Computed values

At the optB86b-vdW on r2SCAN geometries level, a Pt interstitial (Pt_i) in titanium monocarbide (TiC) (Fm-3m) (remark: not checked against measurements; it pushes an atom of C off its site) shows an impurity formation energy of Pt with μ_Pt = E_bulk(Pt) of 6.90 eV.
According to PBEsol on r2SCAN geometries, a Ti interstitial (Ti_i) in tantalum disilicide (TaSi2) (P6222) (remark: not checked against measurements) has an impurity formation energy of Ti with μ_Ti = E_bulk(Ti) of 4.58 eV.
According to RPBE on rescaled r2SCAN geometries, B trapped at a vacancy of Ti in TiAl (P4/mmm) (B next to 4 Ti and 8 Al, including the vacancy's formation, B taken from α-rhombohedral B, removed Ti referred to the pure element) (remark: not checked against measurements; run without spin, though r2SCAN would give the crystal moments) has a solution energy E_sol excluding zero-point energy of 1.74 eV.
According to RPBE on rescaled r2SCAN geometries, H trapped at a vacancy of C in Ta2AlC (P63/mmc) (H next to 6 Ta, including the vacancy's formation, H taken from H2 gas, removed C referred to the pure element) (remark: not checked against measurements) has a solution energy E_sol excluding zero-point energy of 1.70 eV and a ΔE_sol (with r2SCAN ZPE correction) of 1.70 eV.
At the r2SCAN+rVV10 level, one Cl2 molecule in organosilicate glass (SiCOH) with CH3/Si = 2/3 (Si27C18O45H54 model) (at one cell's lowest site, centred 2.29 Å from the nearest atom of the undisturbed glass, closest contact Cl to O 2.71 Å) (remark: not checked against measurements; the glass is a bond-switching model; for the intact gas, which may also react with the glass) shows an E(host + dissolved gas) − E(host) − E(free gas) of -0.49 eV and a zero-point energy (ZPE) contribution to the energy of solution of 0.02 eV.
According to r2SCAN+rVV10 on rescaled r2SCAN geometries, O trapped at a vacancy of N in TaN (P-62m) (O next to 5 Ta, including the vacancy's formation, O taken from H2O with release of H2, removed N referred to the pure element) (remark: not checked against measurements) has a solution energy E_sol excluding zero-point energy of 1.88 eV and a ΔE_sol (with r2SCAN ZPE correction) of 1.67 eV.
According to optB86b-vdW on r2SCAN geometries, Nb substituting for Si (Nb_Si) in titanium disilicide (TiSi2) (Fddd) (remark: not checked against measurements) has a Nb impurity formation energy, referenced to bulk Nb and bulk Si of 1.46 eV.
According to DFT (r2SCAN), In interstitial in a-Ta2O5 (charge +3, Fermi level at mid-gap, mean over cells' lowest sites) (remark: not checked against measurements; a learned potential made the glass) has a solution energy with bulk indium as the reference state of -1.56 eV and a dissolution energy with respect to a free In atom of -3.96 eV.
At the rev-vdW-DF2 on r2SCAN+rVV10 geometries level, one CO2 molecule in hydrogenated amorphous carbon (a-C:H) with 36% H (modelled as C96H54) (at one cell's lowest site, centred 2.44 Å from the nearest atom of the undisturbed glass, closest contact O to H 2.48 Å) (remark: not checked against measurements; the glass is a bond-switching model; for the intact gas, which may also react with the glass) shows an E(host + dissolved gas) − E(host) − E(free gas) of -0.37 eV.
According to r2SCAN on r2SCAN+rVV10 geometries, one Ne atom in a-SiCN:H with 21 at.% H (modeled as Si46N32C26H28) (at one cell's lowest site, centred 2.35 Å from the nearest atom of the undisturbed glass, closest contact Ne to H 2.38 Å) (remark: not checked against measurements; the glass is a bond-switching model) has an E(host + dissolved gas) − E(host) − E(free gas) of -0.01 eV.
At the rev-vdW-DF2 on r2SCAN+rVV10 geometries level, one H2O molecule in amorphous SiO2 of ordinary density, built by bond switching (at one cell's lowest site, centred 2.67 Å from the nearest atom of the undisturbed glass, closest contact H to O 1.87 Å) (remark: not checked against measurements; the glass is a bond-switching model) shows an E(host + dissolved gas) − E(host) − E(free gas) of -0.48 eV.
According to RPBE on r2SCAN geometries, P interstitial in a-TaN (relaxed from the largest voids, mean over sites) (remark: not checked against measurements; a learned potential made the glass; the glass settled further at some sites) has a solution energy with bulk phosphorus as the reference state of 0.36 eV.
At the PBE0-D3(BJ) on r2SCAN+rVV10 geometries level, one Xe atom in Si4O5N2 in non-crystalline form (at one cell's lowest site, centred 2.58 Å from the nearest atom of the undisturbed glass, closest contact Xe to O 2.91 Å) (remark: not checked against measurements; a learned potential made the glass) shows an E(host + dissolved gas) − E(host) − E(free gas) of 0.48 eV.
At the r2SCAN on r2SCAN+rVV10 geometries level, one CO2 molecule in SiCO glass without hydrogen (carbon content 9 at.%, represented by Si42C10O64) (at one cell's lowest site, centred 2.9 Å from the nearest atom of the undisturbed glass, closest contact C to O 2.88 Å) (remark: not checked against measurements; the glass is a bond-switching model; for the intact gas, which may also react with the glass) shows an E(host + dissolved gas) − E(host) − E(free gas) of -0.23 eV.
At the DD-PBE0 on r2SCAN geometries level, an extra Ru atom in amorphous Y2Si2O7 (charge +3, Fermi level at mid-gap, mean over cells' lowest sites) (remark: not checked against measurements; a learned potential made the glass) shows a dissolution energy with respect to a free Ru atom of -2.38 eV.
At the rev-vdW-DF2 on r2SCAN+rVV10 geometries level, one Ar atom in organosilicate glass (SiCOH) with one methyl group to each Si (modelled as Si22C22O33H66) (at one cell's lowest site, centred 2.24 Å from the nearest atom of the undisturbed glass, closest contact Ar to H 2.85 Å) (remark: not checked against measurements; the glass is a bond-switching model) shows an E(host + dissolved gas) − E(host) − E(free gas) of -0.16 eV.